DFT results

With r2SCAN, we obtain for Ga4PAs3 (Amm2) (+1.5% biaxial strain in the (001) plane) a longest P–X distance (X = first-shell neighbor) of 2.417 Å and an out-of-plane strain ε⊥ for the (001) orientation of -1.290 %.

Calculations on In2Al5AsSb4P2 (Cm) (+0.5% uniaxial strain along [100]) with PBEsol yield a longest P–X distance (X = first-shell neighbor) of 2.584 Å and an average transverse strain of -0.162 %.

Calculations on InAl2GaPAs3 (Pm) (+1.5% biaxial strain in the (001) plane) with PBEsol yield a longest P–X distance (X = first-shell neighbor) of 2.555 Å and an out-of-plane strain ε⊥ for the (001) orientation of -0.832 %.

Calculations on Ga2AlPAs2 (Imm2) (+0.5% biaxial strain in the (001) plane) with PBE yield a longest P–X distance (X = first-shell neighbor) of 2.409 Å and an out-of-plane strain ε⊥ for the (001) orientation of -0.439 %.

With PBEsol, we obtain for LaAsP2 (C2/m) (-1.5% biaxial strain in the (010) plane) a longest P–X distance (X = first-shell neighbor) of 2.426 Å and an out-of-plane strain ε⊥ for the (010) orientation of 1.555 %.

With PBEsol, we obtain for Ga3AlP4 (Pmm2) a longest P–X distance (X = first-shell neighbor) of 2.364 Å.

With PBEsol, we obtain for alpha-WP2 (-1.6% uniaxial strain along [010]) a longest P–X distance (X = first-shell neighbor) of 2.788 Å and an average transverse strain of 0.308 %.

Calculations on TaNbAsP (Pmm2) (+0.8% uniaxial strain along [010]) with PBEsol yield a longest P–X distance (X = first-shell neighbor) of 2.552 Å and an average transverse strain of -0.288 %.